When a Hg-for-Zn substitution (Hg_{Zn}) in Ca-Sc-Zn compound CaScZn4 (space group F-43m, cubic) (site fraction 1/16) is calculated with PBEsol, the energy of substitution is -0.09 eV. When a K-for-Sr substitution (K_{Sr}) in Sr-Ca-Ga compound SrCa2Ga2 (space group P4/mbm, tetragonal) (site fraction 1/6) is calculated with PBEsol, the energy of substitution is 0.79 eV. We ran BEEF-vdW on an Ir-for-Co substitution (Ir_{Co}) in yttrium ruthenium cobalt silicide (Y2Ru3CoSi4) (space group P-4m2, tetragonal) (site fraction 1/4) and found that its energy of substitution is -0.97 eV. We ran r2SCAN+D4 on As substituting for Te (site 1 of 2) in CsLaTe2 (space group R3m) (1 in 14) and found that its energy of substitution is 2.41 eV. We ran PET-OMat-S (machine-learned potential) on a Na-for-Mg substitution (Na_{Mg}) (site 2 of 2) in magnesium bismuth oxide (MgBiO3) (space group R3, rhombohedral) (site fraction 1/8) and found that its energy of substitution is 3.08 eV. When a Sb-for-As substitution (Sb_{As}) (site 4 of 7) in ordered InP0.125As0.875 (space group Cm, monoclinic) (site fraction 1/21) is calculated with r2SCAN, the energy of substitution is 0.48 eV. We ran PBEsol on Ga substituting for Pt in Sr2PtPd3 (space group R-3m) (1 in 4) and found that its energy of substitution is -0.13 eV. When a Ta-for-Ti substitution (Ta_{Ti}) (site 3 of 3) in layered lithium trititanate (site fraction 1/12) is calculated with PET-OMat-S (machine-learned potential), the energy of substitution is 0.57 eV. When a Re-for-Al substitution (Re_{Al}) in α2-trititanium aluminide (site fraction 1/6) is calculated with r2SCAN, the energy of substitution is 1.45 eV. When La substituting for Ba in Ba2SrGa (space group P4/mmm) (1 in 16) is calculated with SevenNet-0 (machine-learned potential), the energy of substitution is -0.02 eV. We ran r2SCAN on Ag substituting for Mo in Mo3Te4 (space group R-3) (1 in 12) and found that its energy of substitution is 1.55 eV. When a Ge-for-Fe substitution (Ge_{Fe}) in full-Heusler Co2FeAl (site fraction 1/8) is calculated with PBEsol, the energy of substitution is -0.24 eV.